{"compound": "Th2CBr", "space_group": "P63/mmc", "method": "r2SCAN", "theoretical density [g cm⁻³]": 9.88, "E_compound − E_competing phases [meV per atom]": 30, "cohesive energy [eV atom⁻¹]": 6.15, "N(E_F) [per eV per atom]": 0.61}
{"compound": "YMnAsO", "space_group": "P4/nmm", "method": "r2SCAN+rVV10", "theoretical density [g cm⁻³]": 4.46, "E_compound − E_competing phases [meV per atom]": 226, "cohesive energy [eV atom⁻¹]": 5.38}